| compound | symmetry | system | theory | remark | highest phonon wavenumber at q = 0 (without LO–TO splitting) [1/cm] |
|---|---|---|---|---|---|
| Al3BN3Sb | Amm2 | - | MACE-MPA-0 (machine-learned potential) | without LO-TO splitting | 1007 |
| ZnSnO3 | I4/mcm | - | AM05 | without LO-TO splitting | 906 |
| SrPdPb3 | I4mm | - | DFT-PBEsol | without LO-TO splitting | 164 |
| K3In2Br5 | I4/mmm | - | PET-OMat-S (machine-learned potential) | without LO-TO splitting | 127 |
| ordered Cd0.875Hg0.125Se0.125Te0.875 | Pmm2 | - | SevenNet-0 (machine-learned potential) | without LO-TO splitting | 155 |
| TiRhCoZn | F-43m | - | SevenNet-0 (machine-learned potential) | without LO-TO splitting | 183 |
| Hf5TaVC3 | P3m1 | - | MACE-MPA-0 (machine-learned potential) | without LO-TO splitting | 567 |
| caesium diuranate (Cs2U2O7) | C2/m | +1.5% biaxial strain parallel to (001) | DFT (r2SCAN) | without LO-TO splitting | 784 |
| MoMn3S4 | P-43m | - | MACE-MPA-0 (machine-learned potential) | without LO-TO splitting | 333 |
| CaCuTe2 | P4/mmm | - | MACE-MPA-0 (machine-learned potential) | without LO-TO splitting | 207 |
| FeCo9Ni2 | P3m1 | - | EAM (force field) | without LO-TO splitting | 317 |
| NaRhF6 | R-3 | - | SevenNet-l3i5 (machine-learned potential) | without LO-TO splitting | 583 |
| ordered Ge0.5Si3Sn0.5C3 | R3m | - | SevenNet-0 (machine-learned potential) | without LO-TO splitting | 841 |
| Cs2LaYO4 | P2/m | - | SevenNet-0+D3(BJ) (machine-learned potential) | without LO-TO splitting | 449 |
| NaBa2PtO6 | P4/mmm | - | SevenNet-0 (machine-learned potential) | without LO-TO splitting | 672 |
| La2Ru3Pd4 | Fmmm | - | MACE-MPA-0 (machine-learned potential) | without LO-TO splitting | 214 |
| MnFe5CoNi | Immm | - | MEAM (force field) | without LO-TO splitting | 293 |
| InPS2Se2 | P1 | - | DFT (r2SCAN) | without LO-TO splitting | 527 |
| Pt10PbGe | Pmmm | - | DFT-PBEsol | without LO-TO splitting | 196 |
| LaCdPO | R-3m | - | DFT-PBEsol | without LO-TO splitting | 435 |
| Ge4Sn2STe5 | P3m1 | - | DFT (r2SCAN) | without LO-TO splitting | 218 |
| aluminium monoselenide (AlSe) | - | ultrathin sheet, -1% in-plane biaxial strain | rev-vdW-DF2 | without LO-TO splitting | 458 |
| SiH3BrClF | Pnma | - | r2SCAN+D3(BJ) | without LO-TO splitting | 2305 |
| Zr3W3Ir2 | Pmm2 | - | PET-MAD-S 1.6 (machine-learned potential) | without LO-TO splitting | 296 |